Relaxed structures from a DFT study of an ordered monolayer of the phosphonic acid C2H7O3P (R-PO(OH)2 → RPO3H* + H*, R = ethyl, H* on a surface anion) on bare rutile SnO2(110)

They can include metastable forms, forms that only their symmetry keeps from distorting, and reference structures, such as a clean host or a free molecule. Many lattices were held, and may come from another functional. Learned potentials proposed many of the starting structures, and made any amorphous part.

A slab (4 C, 14 H, 38 O, 2 P and 16 Sn atoms), relaxed in rev-vdW-DF2 with the first 24 atoms held:
74
Lattice="5.2423 3.6658 0 -3.8451 5.4987 0 0 0 36" pbc="T T F"
O 0.697 4.582 1
O 3.318 6.415 1
Sn -0.614 3.666 2.164
Sn 2.007 5.498 2.164
O 0.594 1.937 2.285
O 3.216 3.77 2.285
O -1.823 5.394 2.286
O 0.799 7.226 2.286
Sn 2.619 1.833 2.57
Sn 5.24 3.666 2.57
O 0.697 4.582 3.616
O 3.318 6.415 3.616
O 2.619 1.833 4.556
O 5.24 3.666 4.556
Sn 0.696 4.582 5.634
Sn 3.317 6.415 5.634
O 0.139 2.589 5.745
O 2.76 4.421 5.745
O -1.367 4.743 5.744
O 1.254 6.576 5.744
Sn 1.308 0.917 5.898
Sn 3.93 2.749 5.898
O 2.619 1.833 7.166
O 5.24 3.666 7.166
O -1.918 2.748 7.777
O 0.696 4.574 7.776
Sn -0.613 3.664 9.121
Sn 2.007 5.496 9.097
O 0.565 1.978 9.198
O 3.188 3.812 9.2
O -1.79 5.349 9.185
O 0.828 7.181 9.183
Sn -1.225 7.329 9.246
Sn 1.398 9.16 9.244
O 0.705 4.594 10.455
O 3.298 6.416 10.453
O -1.208 7.317 11.308
O 1.412 9.133 11.302
O 0.152 2.552 12.425
Sn -1.91 2.738 12.542
Sn 0.707 4.552 12.548
O -1.359 4.737 12.483
O 2.762 4.426 12.586
Sn -2.522 6.395 12.626
Sn 0.096 8.241 12.598
O 1.268 6.546 12.667
O 2.605 1.887 13.936
O 5.205 3.703 13.933
O -1.701 2.898 14.603
O 0.514 4.319 14.585
H -0.852 7.326 14.866
H 1.277 8.81 14.875
P -0.661 3.755 15.449
H 2.334 6.212 15.868
O 0.373 7.967 15.933
H 0.675 1.867 15.964
O -1.422 4.863 16.159
C 0.048 2.534 16.581
O 1.921 6.1 16.771
H -0.805 1.933 16.934
H -0.812 5.703 17.146
P 0.815 7.175 17.156
H 1.685 3.72 17.398
C 0.843 3.111 17.752
O -0.351 6.38 17.824
H -2.97 5.147 17.998
H 1.249 2.293 18.365
H 0.209 3.746 18.39
H 3.745 4.208 18.494
C 1.489 8.198 18.47
C 4.289 3.556 19.193
H 1.997 7.513 19.17
H 3.55 2.927 19.71
H 4.781 4.197 19.94

A slab (4 C, 14 H, 38 O, 2 P and 16 Sn atoms), relaxed in rev-vdW-DF2 with the first 24 atoms held:
74
Lattice="-6.4663 3.6658 0 -5.2423 -3.6658 0 0 0 36" pbc="T T F"
O -7.167 -0.917 1
O -4.546 0.916 1
Sn -5.856 0 2.164
Sn -3.235 1.833 2.164
O -4.648 -1.729 2.285
O -9.686 -0.105 2.286
O -2.027 0.104 2.285
O -7.065 1.728 2.286
Sn -2.623 -1.833 2.57
Sn -0.002 0 2.57
O -7.167 -0.917 3.616
O -4.546 0.916 3.616
O -2.624 -1.833 4.556
O -0.003 0 4.556
Sn -7.167 -0.917 5.634
Sn -4.546 0.916 5.634
O -5.103 -1.077 5.745
O -9.231 -0.756 5.744
O -2.482 0.756 5.745
O -6.61 1.077 5.744
Sn -3.934 -2.749 5.898
Sn -1.313 -0.916 5.898
O -2.623 -1.833 7.166
O -0.002 0 7.166
O -7.158 -0.94 7.772
O -4.531 0.905 7.774
Sn -5.854 -0.008 9.087
Sn -3.229 1.824 9.119
O -4.671 -1.691 9.209
O -9.645 -0.158 9.156
O -2.054 0.138 9.216
O -7.033 1.677 9.169
Sn -6.458 3.655 9.242
Sn -9.084 1.819 9.256
O -4.581 0.931 10.447
O -7.161 -0.893 10.45
O -9.053 1.755 11.321
O -6.4 3.608 11.288
O -2.472 0.716 12.356
Sn -7.134 -0.979 12.538
Sn -4.52 0.887 12.526
O -5.083 -1.093 12.577
O -9.194 -0.784 12.567
Sn -7.742 2.73 12.587
Sn -10.382 0.878 12.671
O -6.582 1.011 12.723
O -2.642 -1.732 13.927
O -0.024 -0.01 13.909
O -7.255 -1.356 14.622
O -4.265 0.969 14.631
H -8.97 1.883 14.936
H -0.126 -0.063 15.075
P -8.551 -1.708 15.388
O -9.414 -0.447 15.662
H -5.677 0.946 15.712
H -9.009 0.391 16.138
O -0.321 -0.185 16.294
O -8.609 1.719 16.491
O -6.178 0.958 16.577
H -2.599 0.182 16.763
P -7.187 2.142 16.901
C -2.983 1.184 16.971
H -3.991 1.049 17.397
H -6.32 -1.552 17.488
C -7.323 -1.686 17.912
H -7.749 -0.694 18.125
H -10.879 0.235 18.716
C -7.104 2.286 18.696
H -7.229 -2.216 18.874
H -1.516 -0.783 18.993
H -4.937 2.287 18.973
H -7.249 1.277 19.118
C -5.804 2.925 19.197
H -5.842 3.072 20.287

A slab (4 C, 14 H, 38 O, 2 P and 16 Sn atoms), relaxed in rev-vdW-DF2 with the first 24 atoms held:
74
Lattice="5.2423 3.6658 0 -3.8451 5.4987 0 0 0 36" pbc="T T F"
O 0.697 4.582 1
O 3.318 6.415 1
Sn -0.614 3.666 2.164
Sn 2.007 5.498 2.164
O 0.594 1.937 2.285
O 3.216 3.77 2.285
O -1.823 5.394 2.286
O 0.799 7.226 2.286
Sn 2.619 1.833 2.57
Sn 5.24 3.666 2.57
O 0.697 4.582 3.616
O 3.318 6.415 3.616
O 2.619 1.833 4.556
O 5.24 3.666 4.556
Sn 0.696 4.582 5.634
Sn 3.317 6.415 5.634
O 0.139 2.589 5.745
O 2.76 4.421 5.745
O -1.367 4.743 5.744
O 1.254 6.576 5.744
Sn 1.308 0.917 5.898
Sn 3.93 2.749 5.898
O 2.619 1.833 7.166
O 5.24 3.666 7.166
O -1.913 2.744 7.775
O 0.696 4.569 7.774
Sn -0.61 3.662 9.122
Sn 2.008 5.493 9.09
O 0.566 1.975 9.208
O 3.188 3.811 9.194
O -1.791 5.344 9.182
O 0.834 7.178 9.162
Sn -1.22 7.325 9.242
Sn 1.398 9.156 9.249
O 3.294 6.414 10.45
O 0.703 4.604 10.457
O -1.183 7.3 11.288
O 1.405 9.113 11.311
O 0.158 2.566 12.41
Sn -1.902 2.723 12.527
O -1.353 4.721 12.516
O 2.756 4.415 12.599
Sn 0.705 4.55 12.554
Sn -2.515 6.4 12.609
Sn 0.086 8.22 12.634
O 1.281 6.532 12.714
O -0.032 0.052 13.921
O -1.232 7.317 13.919
O -1.635 2.824 14.588
O 0.534 4.295 14.677
H 1.406 8.997 14.94
H -1.07 7.383 15.057
P -0.642 3.618 15.47
H 1.122 5.569 15.808
H 0.726 1.823 16.221
O -1.342 4.766 16.243
H -2.394 4.792 16.339
O -0.829 7.534 16.286
O 1.46 8.615 16.366
O 1.329 6.091 16.633
C -0.01 2.48 16.7
P 0.567 7.464 16.878
H -0.882 1.851 16.951
H 1.452 3.754 17.708
C 0.585 3.126 17.953
H -0.159 3.749 18.471
H 0.921 2.335 18.642
C 0.484 7.564 18.671
H 3.798 3.003 18.906
H -2.744 4.685 18.98
H -0.155 6.731 19.01
H 2.383 6.579 19.114
C 1.865 7.524 19.337
H 1.769 7.612 20.429

A slab (4 C, 14 H, 54 O, 2 P and 24 Sn atoms), relaxed in rev-vdW-DF2 with the first 36 atoms held:
98
Lattice="-9.0874 1.8329 0 1.2239 -7.3316 0 0 0 36" pbc="T T F"
O -0.701 -4.583 1
O -7.167 -0.917 1
O -4.546 0.916 1
Sn -2.011 -5.499 2.164
Sn 0.61 -3.666 2.164
Sn -5.856 0 2.164
O -5.841 -5.604 2.286
O -3.22 -3.771 2.286
O -7.269 -3.562 2.285
O -0.599 -1.938 2.286
O -4.648 -1.729 2.285
O -2.027 0.104 2.285
Sn -5.245 -3.666 2.57
Sn -2.623 -1.833 2.57
Sn -0.002 0 2.57
O -0.701 -4.583 3.616
O -7.167 -0.917 3.616
O -4.546 0.916 3.616
O -5.245 -3.666 4.556
O -2.624 -1.833 4.556
O -0.003 0 4.556
Sn -0.701 -4.582 5.634
Sn -7.167 -0.917 5.634
Sn -4.546 0.916 5.634
O -1.258 -6.576 5.745
O -2.765 -4.422 5.744
O -7.725 -2.91 5.745
O -0.144 -2.589 5.744
O -5.103 -1.077 5.745
O -6.61 1.077 5.744
Sn -6.555 -4.582 5.898
Sn -3.934 -2.749 5.898
Sn -1.313 -0.916 5.898
O -5.245 -3.666 7.166
O -2.623 -1.833 7.166
O -0.002 0 7.166
O -3.326 -6.412 7.772
O -0.704 -4.573 7.775
O -7.163 -0.918 7.772
Sn -2.012 -5.495 9.094
Sn 0.61 -3.663 9.104
Sn -5.859 0.001 9.106
O -5.811 -5.647 9.181
O -3.19 -3.808 9.214
Sn -5.251 -3.666 9.246
O -7.303 -3.513 9.176
O -0.568 -1.981 9.184
Sn -2.619 -1.825 9.248
O -4.677 -1.683 9.205
O -2.061 0.153 9.174
Sn 1.22 -7.329 9.253
O -3.308 -6.412 10.442
O -7.177 -0.911 10.447
O -0.7 -4.592 10.458
O 1.181 -7.287 11.299
O -5.27 -3.686 11.303
O -2.584 -1.816 11.314
Sn -0.699 -4.571 12.537
O -5.109 -1.075 12.47
Sn -7.183 -0.879 12.539
Sn -4.571 0.922 12.519
O -6.621 1.108 12.463
O -2.763 -4.437 12.588
O -7.724 -2.865 12.582
Sn -3.932 -2.756 12.552
O -0.149 -2.578 12.556
O -1.295 -6.556 12.674
Sn -6.594 -4.573 12.665
Sn -1.298 -0.886 12.677
O 1.213 -7.309 13.974
O -5.186 -3.68 13.953
O -2.636 -1.897 13.96
O -0.609 -4.406 14.596
O -6.96 -0.739 14.612
O -4.804 0.725 14.627
H -5.29 -3.014 14.716
H -3.193 -1.575 14.735
H 0.633 -6.776 15.093
P -5.626 -0.427 15.361
O -4.761 -1.671 15.549
H -2.728 -5.78 15.686
O 0.119 -6.431 15.996
P -0.669 -5.094 15.958
H -0.409 -2.117 16.132
H -7.719 1.526 16.231
O -2.158 -5.334 16.403
H -4.959 -4.926 16.436
C -5.6 -5.712 16.861
H -8.015 -2.119 17.024
C -6.072 0.289 16.958
C -0.637 -2.577 17.104
C -0.017 -3.977 17.194
H -1.731 -2.618 17.218
H -6.669 -0.478 17.478
H -5.13 0.393 17.521
H -5.92 -5.382 17.862
H -0.237 -1.925 17.894
H -0.186 -4.447 18.177

A slab (4 C, 14 H, 54 O, 2 P and 24 Sn atoms), relaxed in rev-vdW-DF2 with the first 36 atoms held:
98
Lattice="7.8635 5.4987 0 -3.8451 5.4987 0 0 0 36" pbc="T T F"
O 0.697 4.582 1
O 3.318 6.415 1
O 5.939 8.248 1
Sn -0.614 3.666 2.164
Sn 2.007 5.498 2.164
Sn 4.628 7.331 2.164
O 0.594 1.937 2.285
O 3.216 3.77 2.285
O -1.823 5.394 2.286
O 5.837 5.603 2.285
O 0.799 7.226 2.286
O 3.42 9.059 2.286
Sn 2.619 1.833 2.57
Sn 5.24 3.666 2.57
Sn 7.861 5.499 2.57
O 0.697 4.582 3.616
O 3.318 6.415 3.616
O 5.939 8.248 3.616
O 2.619 1.833 4.556
O 5.24 3.666 4.556
O 7.861 5.499 4.556
Sn 0.696 4.582 5.634
Sn 3.317 6.415 5.634
Sn 5.939 8.248 5.634
O 0.139 2.589 5.745
O 2.76 4.421 5.745
O -1.367 4.743 5.744
O 5.381 6.254 5.745
O 1.254 6.576 5.744
O 3.875 8.409 5.744
Sn 1.308 0.917 5.898
Sn 3.929 2.749 5.898
Sn 6.551 4.582 5.898
O 2.619 1.833 7.166
O 5.24 3.666 7.166
O 7.861 5.499 7.166
O 0.689 4.584 7.772
O 3.315 6.423 7.775
O 5.936 8.254 7.774
Sn -0.617 3.667 9.108
Sn 2.008 5.503 9.096
Sn 4.623 7.331 9.108
Sn 2.624 1.843 9.246
O 0.565 1.981 9.202
O 3.184 3.821 9.163
O -1.794 5.357 9.221
Sn 7.853 5.497 9.242
O 5.8 5.649 9.172
O 0.831 7.184 9.18
O 3.446 9.013 9.186
Sn 5.236 3.668 9.253
O 0.714 4.587 10.439
O 5.93 8.239 10.445
O 3.318 6.4 10.472
O 2.656 1.893 11.306
O 5.222 3.672 11.301
O 7.809 5.488 11.296
O 0.132 2.597 12.423
Sn 1.3 0.938 12.524
Sn -1.921 2.748 12.531
Sn 0.688 4.573 12.515
O -1.372 4.759 12.454
O 5.38 6.267 12.632
Sn 3.316 6.416 12.568
O 1.249 6.548 12.603
O 3.894 8.397 12.565
O 2.737 4.425 12.684
Sn 0.116 8.26 12.694
Sn 2.69 10.056 12.66
O 0.004 0.082 13.93
O 2.538 1.858 13.952
O 1.436 9.139 13.972
O -1.723 2.937 14.6
O 0.437 4.388 14.628
O 3.249 6.533 14.65
H -3.269 5.264 14.702
H -1.206 6.68 14.705
H 5.114 4.406 15.119
P -0.944 4.063 15.349
H 1.731 4.56 15.544
O -1.77 5.337 15.51
O 4.986 5.094 15.945
P 3.584 5.756 15.926
O 2.52 4.621 16.184
H 1.101 2.076 16.406
H -0.49 1.281 16.495
H 1.847 8.062 16.556
C 0.155 2.041 16.962
C -0.533 3.405 16.977
H 4.31 7.662 17.08
C 3.539 6.904 17.3
H -1.493 3.375 17.523
H 0.086 4.172 17.474
C 2.158 7.546 17.474
H 1.397 6.79 17.723
H 0.386 1.717 17.988
H 3.858 6.352 18.2
H 2.179 8.288 18.285

A slab (4 C, 14 H, 54 O, 2 P and 24 Sn atoms), relaxed in rev-vdW-DF2 with the first 36 atoms held:
98
Lattice="7.8635 5.4987 0 -3.8451 5.4987 0 0 0 36" pbc="T T F"
O 0.697 4.582 1
O 3.318 6.415 1
O 5.939 8.248 1
Sn -0.614 3.666 2.164
Sn 2.007 5.498 2.164
Sn 4.628 7.331 2.164
O 0.594 1.937 2.285
O 3.216 3.77 2.285
O -1.823 5.394 2.286
O 5.837 5.603 2.285
O 0.799 7.226 2.286
O 3.42 9.059 2.286
Sn 2.619 1.833 2.57
Sn 5.24 3.666 2.57
Sn 7.861 5.499 2.57
O 0.697 4.582 3.616
O 3.318 6.415 3.616
O 5.939 8.248 3.616
O 2.619 1.833 4.556
O 5.24 3.666 4.556
O 7.861 5.499 4.556
Sn 0.696 4.582 5.634
Sn 3.317 6.415 5.634
Sn 5.939 8.248 5.634
O 0.139 2.589 5.745
O 2.76 4.421 5.745
O -1.367 4.743 5.744
O 5.381 6.254 5.745
O 1.254 6.576 5.744
O 3.875 8.409 5.744
Sn 1.308 0.917 5.898
Sn 3.929 2.749 5.898
Sn 6.551 4.582 5.898
O 2.619 1.833 7.166
O 5.24 3.666 7.166
O 7.861 5.499 7.166
O 0.689 4.584 7.767
O 3.317 6.422 7.772
O 5.935 8.252 7.771
Sn -0.62 3.666 9.099
Sn 2.009 5.505 9.087
Sn 4.623 7.331 9.105
O 0.565 1.982 9.208
O 3.183 3.822 9.166
O -1.795 5.357 9.221
Sn 7.852 5.497 9.245
O 5.799 5.649 9.171
O 0.832 7.185 9.177
O 3.446 9.014 9.186
Sn 2.625 1.842 9.251
Sn 5.236 3.669 9.258
O 0.708 4.594 10.423
O 5.929 8.24 10.439
O 3.318 6.402 10.467
O 2.664 1.888 11.315
O 5.226 3.673 11.311
O 7.805 5.485 11.303
O 0.138 2.599 12.413
O -1.38 4.755 12.441
Sn 1.299 0.937 12.524
Sn -1.919 2.745 12.524
Sn 0.68 4.584 12.486
O 5.384 6.267 12.624
Sn 3.319 6.411 12.558
O 1.252 6.557 12.592
O 3.894 8.394 12.579
O 2.729 4.422 12.659
Sn 0.121 8.268 12.712
Sn 2.692 10.055 12.676
O 0.02 0.078 13.946
O 2.536 1.84 13.964
O 1.425 9.17 13.997
O -1.696 2.912 14.586
O 0.422 4.438 14.583
O 3.239 6.501 14.64
H -3.26 5.246 14.718
H -1.19 6.697 14.732
H 5.143 4.462 15.224
P -0.916 4.027 15.347
H 1.733 4.401 15.391
O -1.773 5.263 15.602
P 3.498 5.662 15.893
O 2.589 4.381 15.951
O 4.959 5.135 16.028
H 1.43 7.694 16.32
H 0.455 2.524 16.567
C -0.303 3.268 16.868
H 6.038 7.257 17.186
H 3.798 7.578 17.239
C 3.12 6.713 17.295
C 1.654 7.17 17.26
H 0.224 4.06 17.426
H 0.961 6.321 17.356
C -1.396 2.618 17.716
H -2.197 3.336 17.953
H 1.454 7.865 18.089
H 3.36 6.154 18.214
H -0.975 2.256 18.666

A slab (4 C, 14 H, 54 O, 2 P and 24 Sn atoms), relaxed in rev-vdW-DF2 with the first 36 atoms held:
98
Lattice="7.8635 5.4987 0 -3.8451 5.4987 0 0 0 36" pbc="T T F"
O 0.697 4.582 1
O 3.318 6.415 1
O 5.939 8.248 1
Sn -0.614 3.666 2.164
Sn 2.007 5.498 2.164
Sn 4.628 7.331 2.164
O 0.594 1.937 2.285
O 3.216 3.77 2.285
O -1.823 5.394 2.286
O 5.837 5.603 2.285
O 0.799 7.226 2.286
O 3.42 9.059 2.286
Sn 2.619 1.833 2.57
Sn 5.24 3.666 2.57
Sn 7.861 5.499 2.57
O 0.697 4.582 3.616
O 3.318 6.415 3.616
O 5.939 8.248 3.616
O 2.619 1.833 4.556
O 5.24 3.666 4.556
O 7.861 5.499 4.556
Sn 0.696 4.582 5.634
Sn 3.317 6.415 5.634
Sn 5.939 8.248 5.634
O 0.139 2.589 5.745
O 2.76 4.421 5.745
O -1.367 4.743 5.744
O 5.381 6.254 5.745
O 1.254 6.576 5.744
O 3.875 8.409 5.744
Sn 1.308 0.917 5.898
Sn 3.929 2.749 5.898
Sn 6.551 4.582 5.898
O 2.619 1.833 7.166
O 5.24 3.666 7.166
O 7.861 5.499 7.166
O -1.922 2.75 7.774
O 0.692 4.578 7.773
O 3.319 6.416 7.775
Sn -0.615 3.664 9.109
Sn 2.009 5.5 9.093
Sn 4.626 7.33 9.105
O 0.568 1.979 9.214
O 3.185 3.817 9.179
O -1.793 5.353 9.211
Sn 7.855 5.493 9.244
O 5.8 5.646 9.178
O 0.833 7.182 9.173
Sn -1.218 7.335 9.246
O 3.448 9.01 9.176
Sn 5.239 3.665 9.255
O 0.707 4.6 10.443
O 5.928 8.244 10.443
O 3.31 6.408 10.468
O -1.171 7.354 11.308
O 1.393 9.147 11.307
O 3.976 10.96 11.299
O 0.145 2.585 12.411
Sn 1.301 0.918 12.525
Sn -1.91 2.729 12.53
Sn 0.694 4.562 12.519
O -1.369 4.74 12.472
O 2.743 4.411 12.643
O 5.398 6.25 12.565
Sn 3.337 6.396 12.554
O 3.905 8.388 12.583
O 1.266 6.535 12.679
Sn 0.116 8.249 12.687
Sn 2.693 10.043 12.677
O 0.005 0.068 13.943
O 2.535 1.843 13.953
O 1.411 9.141 13.981
O -1.672 2.864 14.606
O 0.434 4.387 14.626
O 3.51 6.459 14.614
H -3.231 5.233 14.692
H -1.199 6.685 14.711
H 1.711 8.446 15.115
P -0.937 4.021 15.35
O -1.811 5.262 15.507
H 1.492 4.938 15.688
P 2.841 6.641 15.975
O 1.877 7.856 16.023
H 5.689 5.78 16.159
H 0.12 1.391 16.392
O 2.088 5.331 16.412
H 1.481 2.527 16.506
C 0.523 2.239 16.961
C -0.456 3.413 16.98
H 4.535 7.853 17.034
C 5.19 5.76 17.139
C 4.114 6.85 17.215
H 4.758 4.76 17.283
H -1.396 3.153 17.494
H -0.036 4.284 17.51
H 5.951 5.92 17.918
H 0.729 1.894 17.986
H 3.612 6.873 18.196

A slab (2 C, 7 H, 35 O, 1 P and 16 Sn atoms), relaxed in rev-vdW-DF2 with the first 24 atoms held:
61
Lattice="5.2423 3.6658 0 -3.8451 5.4987 0 0 0 36" pbc="T T F"
O 0.697 4.582 1
O 3.318 6.415 1
Sn -0.614 3.666 2.164
Sn 2.007 5.498 2.164
O 0.594 1.937 2.285
O 3.216 3.77 2.285
O -1.823 5.394 2.286
O 0.799 7.226 2.286
Sn 2.619 1.833 2.57
Sn 5.24 3.666 2.57
O 0.697 4.582 3.616
O 3.318 6.415 3.616
O 2.619 1.833 4.556
O 5.24 3.666 4.556
Sn 0.696 4.582 5.634
Sn 3.317 6.415 5.634
O 0.139 2.589 5.745
O 2.76 4.421 5.745
O -1.367 4.743 5.744
O 1.254 6.576 5.744
Sn 1.308 0.917 5.898
Sn 3.93 2.749 5.898
O 2.619 1.833 7.166
O 5.24 3.666 7.166
O -1.914 2.757 7.78
O 0.685 4.573 7.779
Sn -0.614 3.665 9.139
Sn 2.006 5.497 9.089
Sn 2.625 1.836 9.242
O 0.566 1.977 9.218
Sn 5.234 3.66 9.241
O 3.184 3.815 9.165
O -1.794 5.352 9.215
O 0.83 7.18 9.16
O 0.72 4.597 10.462
O 3.292 6.397 10.461
O -1.179 7.361 11.299
O 1.349 9.129 11.298
O 0.141 2.582 12.436
O -1.374 4.747 12.405
Sn -2.533 6.407 12.521
Sn -1.932 2.766 12.555
Sn 0.679 4.591 12.556
Sn 3.916 2.767 12.688
O 2.741 4.444 12.669
O 1.247 6.58 12.671
O -3.776 5.497 13.951
O -1.25 7.261 13.952
O -1.688 2.918 14.607
O 0.444 4.411 14.609
H -0.012 0.697 14.702
H 1.971 2.082 14.701
P -0.337 3.257 15.328
O 0.54 2.004 15.475
H -2.624 4.885 16.447
H -1.191 5.936 16.424
C -0.769 3.868 16.965
C -1.672 5.101 16.952
H -1.242 3.019 17.486
H 0.19 4.066 17.472
H -1.895 5.43 17.977

A slab (2 C, 7 H, 35 O, 1 P and 16 Sn atoms), relaxed in rev-vdW-DF2 with the first 24 atoms held:
61
Lattice="-6.4663 3.6658 0 -5.2423 -3.6658 0 0 0 36" pbc="T T F"
O -7.167 -0.917 1
O -4.546 0.916 1
Sn -5.856 0 2.164
Sn -3.235 1.833 2.164
O -4.648 -1.729 2.285
O -9.686 -0.105 2.286
O -2.027 0.104 2.285
O -7.065 1.728 2.286
Sn -2.623 -1.833 2.57
Sn -0.002 0 2.57
O -7.167 -0.917 3.616
O -4.546 0.916 3.616
O -2.624 -1.833 4.556
O -0.003 0 4.556
Sn -7.167 -0.917 5.634
Sn -4.546 0.916 5.634
O -5.103 -1.077 5.745
O -9.231 -0.756 5.744
O -2.482 0.756 5.745
O -6.61 1.077 5.744
Sn -3.934 -2.749 5.898
Sn -1.313 -0.916 5.898
O -2.623 -1.833 7.166
O -0.002 0 7.166
O -7.172 -0.916 7.78
O -4.545 0.922 7.78
Sn -8.481 -1.828 9.126
Sn -5.857 0.002 9.103
Sn -2.622 -1.826 9.242
O -4.677 -1.685 9.203
O -9.658 -0.143 9.202
Sn -0.008 0.002 9.242
O -2.061 0.155 9.174
O -7.036 1.688 9.189
O -7.154 -0.907 10.463
O -4.557 0.907 10.463
O -2.609 -1.806 11.3
O -0.03 -0.002 11.301
O -9.238 -0.741 12.437
O -2.465 0.735 12.492
Sn -3.946 -2.728 12.555
O -5.119 -1.051 12.608
Sn -7.173 -0.926 12.558
Sn -4.531 0.922 12.558
O -6.6 1.067 12.651
Sn -7.768 2.737 12.66
O -5.239 -3.599 13.958
O -2.684 -1.814 13.957
O -7.423 -1.055 14.61
O -4.324 1.114 14.61
H -11.1 -0.249 14.718
H -9.063 1.173 14.718
P -8.771 -1.408 15.335
O -9.644 -0.157 15.509
H -2.713 -0.47 16.317
H -1.249 0.55 16.324
C -2.188 0.334 16.854
C -3.062 1.588 16.941
H -7.792 -1.261 17.477
H -4.007 1.389 17.475
H -1.939 -0.031 17.861

A slab (2 C, 7 H, 35 O, 1 P and 16 Sn atoms), relaxed in rev-vdW-DF2 with the first 24 atoms held:
61
Lattice="5.2423 3.6658 0 -3.8451 5.4987 0 0 0 36" pbc="T T F"
O 0.697 4.582 1
O 3.318 6.415 1
Sn -0.614 3.666 2.164
Sn 2.007 5.498 2.164
O 0.594 1.937 2.285
O 3.216 3.77 2.285
O -1.823 5.394 2.286
O 0.799 7.226 2.286
Sn 2.619 1.833 2.57
Sn 5.24 3.666 2.57
O 0.697 4.582 3.616
O 3.318 6.415 3.616
O 2.619 1.833 4.556
O 5.24 3.666 4.556
Sn 0.696 4.582 5.634
Sn 3.317 6.415 5.634
O 0.139 2.589 5.745
O 2.76 4.421 5.745
O -1.367 4.743 5.744
O 1.254 6.576 5.744
Sn 1.308 0.917 5.898
Sn 3.93 2.749 5.898
O 2.619 1.833 7.166
O 5.24 3.666 7.166
O -1.913 2.755 7.777
O 0.686 4.571 7.777
Sn -0.614 3.663 9.135
Sn 2.008 5.496 9.084
O 0.566 1.976 9.219
O 3.184 3.813 9.167
O -1.794 5.351 9.213
O 0.831 7.179 9.159
Sn -1.219 7.333 9.243
Sn 1.39 9.157 9.244
O 0.721 4.597 10.454
O 3.293 6.397 10.455
O -1.178 7.359 11.303
O 1.351 9.127 11.303
O 0.142 2.58 12.427
O -1.373 4.748 12.4
Sn -1.929 2.765 12.548
Sn 0.682 4.59 12.543
Sn -2.533 6.407 12.525
Sn 3.916 2.765 12.692
O 2.745 4.442 12.659
O 1.249 6.58 12.667
O -3.774 5.499 13.961
O -1.255 7.261 13.96
O -1.683 2.913 14.596
O 0.458 4.409 14.583
H -0.025 0.68 14.717
H 1.981 2.086 14.716
P -0.342 3.279 15.322
O 0.534 2.033 15.522
H -1.517 4.836 16.658
C -0.826 4.01 16.896
H 0.936 5.267 17.152
H -1.401 3.242 17.441
C 0.377 4.5 17.709
H 1.065 3.672 17.936
H 0.043 4.939 18.66
